the reaction Mo(CH2CHCH2)Cp(CO)2(g) → Mo(s) + CH2CCH2(g) + 5/2 C2H2(g) + 2 CO(g) + 1/2 H2(g) was studied in rev-vdW-DF2 (remark: this method missed its lab check, putting depositions too far uphill), where its ZPE-uncorrected reaction energy (electronic energies only) equals 8.97 eV, its Gibbs free energy change at 200 °C for gaseous reactants and products each at 1 bar equals 4.63 eV, its Gibbs free energy change at 300 °C for gaseous reactants and products each at 1 bar equals 3.83 eV and its Gibbs free energy change at 400 °C for gaseous reactants and products each at 1 bar equals 3.04 eV.
the reaction Ru(acac)2(CO)2(g) + 6 H2O(g) → Ru(s) + 12 CO(g) + 13 H2(g) (acac: acetylacetonate) was studied in RPBE//rev-vdW-DF2 (remark: this method missed its lab check, putting depositions too far uphill), where its ZPE-uncorrected reaction energy (electronic energies only) equals 16.16 eV, its Gibbs free energy change at 200 °C for gaseous reactants and products each at 1 bar equals 1.16 eV, its Gibbs free energy change at 300 °C for gaseous reactants and products each at 1 bar equals -1.30 eV and its Gibbs free energy change at 400 °C for gaseous reactants and products each at 1 bar equals -3.77 eV.